{"formula": "the gas-phase ion-pair formation e⁻ + InMeBr2 → InBr2⁻ + CH3⁺ + e⁻", "xc": "r²SCAN-D4//ωB97X-D3(BJ)", "remark": "not checked against measurements", "thermodynamic energy threshold E_thr at 0 K [eV]": 9.29}
{"formula": "gas-phase ion-pair formation e⁻ + SiMe(NMe2)2 → Si(NMe2)2⁺ + CH3⁻ + e⁻", "xc": "PBE0-D3(BJ)//ωB97X-D3(BJ)", "remark": "not checked against measurements", "thermodynamic energy threshold E_thr at 0 K [eV]": 9.28}
{"formula": "the gas-phase ion-pair formation e⁻ + ScF3 → ScF2⁺ + F⁻ + e⁻", "xc": "r²SCAN-D4//ωB97X-D3(BJ)", "remark": "not checked against measurements", "thermodynamic energy threshold E_thr at 0 K [eV]": 10.41}
{"formula": "gas-phase dissociative ionization e⁻ + CuCl(CNMe) → Cu(CNMe) + Cl⁺ + 2 e⁻", "case": "CNMe: methyl isocyanide", "xc": "B2GP-PLYP-D3(BJ)//ωB97X-D3(BJ)", "remark": "not checked against measurements", "thermodynamic energy threshold E_thr at 0 K [eV]": 18.17}
{"formula": "gas-phase dissociative electron attachment e⁻ + ZnEt(CF3) → Zn(CF3) + C2H5⁻", "xc": "B2GP-PLYP-D3(BJ)//ωB97X-D3(BJ)", "remark": "not checked against measurements", "thermodynamic energy threshold E_thr at 0 K [eV]": 3.19}
{"formula": "NH2⁻ + GeF(NH2) fragmentation channel in DEA to gaseous GeF(NH2)2", "xc": "PBE0-D3(BJ)//ωB97X-D3(BJ)", "remark": "not checked against measurements", "thermodynamic energy threshold E_thr at 0 K [eV]": 0.87}
{"formula": "gas-phase electron-impact dissociative ionization e + Ni(CO)3(PH3) → Ni(CO)2(PH3)⁺ + CO + 2e", "xc": "r²SCAN-D4//ωB97X-D3(BJ)", "remark": "not checked against measurements; the double hybrid and the other functionals disagree", "thermodynamic energy threshold E_thr at 0 K [eV]": 9.29}
{"formula": "dissociation of an isolated HfF2(NH2) molecule into HfF(NH2) and F⁻ upon capture of a free electron", "xc": "CCSD(T)//ωB97X-D3(BJ)", "remark": "not checked against measurements; the spin-orbit correction may lower a closed shell slightly too much", "thermodynamic energy threshold E_thr at 0 K [eV]": 3.26}
{"formula": "the gas-phase dissociative ionization e⁻ + MgCl(NH2) → MgCl⁺ + NH2 + 2 e⁻", "xc": "r²SCAN-D4//ωB97X-D3(BJ)", "remark": "not checked against measurements", "thermodynamic energy threshold E_thr at 0 K [eV]": 11.09}
{"formula": "the gas-phase ion-pair formation e⁻ + SOF3 → SOF2⁺ + F⁻ + e⁻", "xc": "PBE0-D3(BJ)//ωB97X-D3(BJ)", "remark": "not checked against measurements", "thermodynamic energy threshold E_thr at 0 K [eV]": 9.88}
{"formula": "gas-phase dissociative electron attachment e⁻ + AlMe2(OH) → AlMe2 + OH⁻", "xc": "ωB97M-V//ωB97X-D3(BJ)", "remark": "not checked against measurements", "thermodynamic energy threshold E_thr at 0 K [eV]": 3.97}
{"formula": "dissociative electron ionisation of an isolated LaOCl molecule giving neutral LaCl, O⁺ and 2 outgoing electrons", "xc": "CCSD(T)//ωB97X-D3(BJ)", "remark": "not checked against measurements; a ground state's spin is unsure", "thermodynamic energy threshold E_thr at 0 K [eV]": 21.22}
{"formula": "gas-phase dissociative electron attachment e⁻ + Si(NMe2)(OEt) → Si(OEt) + NMe2⁻", "xc": "CCSD(T)//ωB97X-D3(BJ)", "remark": "not checked against measurements", "thermodynamic energy threshold E_thr at 0 K [eV]": 3.50}
{"formula": "the gas-phase dissociative ionization e⁻ + BH → B⁺ + H + 2 e⁻", "xc": "ωB97M-V//ωB97X-D3(BJ)", "remark": "not checked against measurements", "thermodynamic energy threshold E_thr at 0 K [eV]": 11.79}
{"formula": "dissociative (e,2e) reaction of gas-phase SiF2(OSiH3) leading to neutral SiF2 and structurally rearranged SiH3O⁺", "xc": "B2GP-PLYP-D3(BJ)//ωB97X-D3(BJ)", "remark": "not checked against measurements", "thermodynamic energy threshold E_thr at 0 K [eV]": 9.86}
{"formula": "gas-phase ion-pair formation e⁻ + tBuNH2 → tBu⁺ + NH2⁻ + e⁻", "case": "parent molecule: tert-butylamine", "xc": "ωB97M-V//ωB97X-D3(BJ)", "remark": "not checked against measurements", "thermodynamic energy threshold E_thr at 0 K [eV]": 9.54}
{"formula": "gas-phase ion-pair formation e⁻ + AcOtBu → OtBu⁻ + CH3CO⁺ + e⁻", "case": "parent molecule: tert-butyl acetate", "xc": "PBE0-D3(BJ)//ωB97X-D3(BJ)", "remark": "not checked against measurements", "thermodynamic energy threshold E_thr at 0 K [eV]": 9.47}
{"formula": "gas-phase ion-pair formation e⁻ + MoCl2(OMe) → MoCl2⁻ + OCH3⁺ (rearranged) + e⁻", "xc": "ωB97M-V//ωB97X-D3(BJ)", "remark": "not checked against measurements", "thermodynamic energy threshold E_thr at 0 K [eV]": 8.61}
{"formula": "gas-phase electron-impact dissociative ionization e + PbCl4 → PbCl3⁺ + Cl + 2e", "xc": "B2GP-PLYP-D3(BJ)//ωB97X-D3(BJ)", "remark": "not checked against measurements", "thermodynamic energy threshold E_thr at 0 K [eV]": 11.74}
{"formula": "gas-phase electron-impact dissociative ionization SeF + e⁻ → Se⁺ + F + 2e⁻", "xc": "CCSD(T)//ωB97X-D3(BJ)", "remark": "not checked against measurements", "thermodynamic energy threshold E_thr at 0 K [eV]": 12.95}
{"formula": "gas-phase dissociative attachment (e + IrCl2(OH) → OH + IrCl2⁻)", "xc": "ωB97M-V//ωB97X-D3(BJ)", "remark": "not checked against measurements; a ground state's spin is unsure", "thermodynamic energy threshold E_thr at 0 K [eV]": -0.57}
{"formula": "gas-phase dissociative electron attachment e⁻ + BH(OtBu) → BH + OtBu⁻", "xc": "CCSD(T)//ωB97X-D3(BJ)", "remark": "not checked against measurements", "thermodynamic energy threshold E_thr at 0 K [eV]": 3.18}
{"formula": "neutral H loss channel in DEA to gaseous CH2FCH2 leaving CH2FCH⁻ as a loosely bound complex", "case": "parent molecule: 2-fluoroethyl radical", "xc": "PBE0-D3(BJ)//ωB97X-D3(BJ)", "remark": "not checked against measurements", "thermodynamic energy threshold E_thr at 0 K [eV]": 2.63}
{"formula": "the gas-phase dissociative ionization e⁻ + NbH2 → NbH⁺ + H + 2 e⁻", "xc": "PBE0-D3(BJ)//ωB97X-D3(BJ)", "remark": "not checked against measurements", "thermodynamic energy threshold E_thr at 0 K [eV]": 9.71}